| formula | symmetry | case | theory | remark | result |
|---|---|---|---|---|---|
| Ti$_{11}$Sb$_{5}$ | C2 | Bi$_{\mathrm{Sb}}$ (site 1 of 2), 1 out of 10 | TM | - | DOS near E$_{F}$ (about ±0.4 eV) 1.022 states/eV per atom |
| In5NAsP2Sb | Pm | - | PET-OMAD-S (machine-learned potential) | - | average volume per atom 25.4 Å^3/atom |
| CuRh2O4 | Fd-3m | N substituting for O, 1 in 16 | r²SCAN | doubtful: the cells may differ in a second way, such as a distortion that only some of them made, so their differences needn't come from the stated change | ΔV/V (per-atom volumes) -0.753 % |
| Ba$_{3}$InS$_{4}$Cl | I4/mcm | Cl$_{\mathrm{S}}^{0}$, 36-site supercell | r2SCAN+D3(BJ) | - | theoretical maximum gap around the Fermi energy 2.090 eV; theoretical energy of the lowest unoccupied state relative to the highest occupied state 0.743 eV |
| Rh$_{2}$PdSn | I4/mmm | V$_{\mathrm{Pd}}^{0}$, 32-atom supercell, referenced to the pure elements | vdW-DF-cx | doubtful: it includes the strain energy of another functional's geometry | E$_{f}$ 1.33 eV |
| TiCo2Al2 | R3m | - | r²SCAN | - | DOS near E$_{F}$ (about ±0.2 eV) 0.876 states/eV per atom; spin polarization around the Fermi energy -32.59 %; largest atomic spin magnetic moment 1.077 μB |
| La$_{5}$Ga$_{2}$ | C2/c | - | r²SCAN | - | a 16.62 Å; unit-cell parameter b 6.006 Å; lattice parameter c 8.789 Å; ρ$_{calc}$ 6.361 g cm⁻³; mean distance to the closest neighbouring atom 3.170 Å; β (conventional cell) 96.89 ° |
| TiTaO$_{4}$(010) surface | P2/c | 16.9 Å thin film | PET-OMat-S (machine-learned potential) | - | surface energy σ 1.27 J/m2 |